First-principles data

Within HSE06, W9TeO30 (No. 11) is found to have a net magnetic moment μ of 0.00 Bohr magnetons per atom.
Within r2SCAN, Bi2SrO6 (No. 162) is found to have a net magnetic moment μ of 0.00 Bohr magnetons per atom.
GaZn2Ta (No. 139) was studied in r2SCAN, where its net magnetic moment μ equals 0.00 Bohr magnetons per atom.
TiSrSiO5 (No. 14) was studied in HSE06, where its net magnetic moment μ equals 0.00 Bohr magnetons per atom.
Within r2SCAN, Ga9Ir6Y2 (No. 191) is found to have a net magnetic moment μ of 0.00 Bohr magnetons per atom.
TiCs3F7 (No. 127) was studied in r²SCAN+rVV10, where its net magnetic moment μ equals 0.00 Bohr magnetons per atom.
Within r2SCAN, GaSiAs (No. 31) is found to have a net magnetic moment μ of 0.00 Bohr magnetons per atom.
Hf4Cu3Bi (I4/mmm) was studied in r2SCAN, where its net magnetic moment μ equals 0.00 Bohr magnetons per atom.
Within r2SCAN, PtNi3ScLa3 (No. 25) is found to have a net magnetic moment μ of 0.00 Bohr magnetons per atom.
Ti5V3B8C4 (R-3m) was studied in r2SCAN (remark: the magnetic order is undecided), where its net magnetic moment μ equals 0.03 Bohr magnetons per atom.
Within r2SCAN, PbGaHf3B3 (No. 150) is found to have a net magnetic moment μ of 0.00 Bohr magnetons per atom.
SbP3N6 (No. 215) was studied in r²SCAN+rVV10, where its net magnetic moment μ equals 0.00 Bohr magnetons per atom.
RuHg6Ag16NaSi8O32 (No. 5) was studied in r2SCAN (remark: the magnetic order is undecided), where its net magnetic moment μ equals 0.05 Bohr magnetons per atom.
Ti9PtO20 (No. 65) was studied in r2SCAN, where its net magnetic moment μ equals 0.00 Bohr magnetons per atom.
Within r2SCAN, AuNaCl4 (No. 36) is found to have a net magnetic moment μ of 0.00 Bohr magnetons per atom.
Within r2SCAN, AlZnMgCuSe4 (No. 82) is found to have a net magnetic moment μ of 0.00 Bohr magnetons per atom.
TaCu6Ga4Al2 (Immm) was studied in r2SCAN, where its net magnetic moment μ equals 0.00 Bohr magnetons per atom.
Al5Ru4Ni (No. 83) was studied in r2SCAN, where its net magnetic moment μ equals 0.00 Bohr magnetons per atom.
Within r2SCAN, Y6Zr3NbSn6 (P312) (remark: the magnetic order is undecided) is found to have a net magnetic moment μ of 0.00 Bohr magnetons per atom.
Within HSE06+D3, CsSrSb (Pnma) is found to have a net magnetic moment μ of 0.00 Bohr magnetons per atom.
Within r²SCAN+rVV10, CuSr3AsTe2 (No. 194) is found to have a net magnetic moment μ of 0.00 Bohr magnetons per atom.
Ir6Sr4O19 (No. 197) was studied in r2SCAN, where its net magnetic moment μ equals 0.00 Bohr magnetons per atom.
ZrCsTe2 (No. 166) was studied in r²SCAN+rVV10 (remark: the magnetic order is undecided), where its net magnetic moment μ equals 0.12 Bohr magnetons per atom.
Within r²SCAN+rVV10, CrZnO4 (No. 63) is found to have a net magnetic moment μ of 0.00 Bohr magnetons per atom.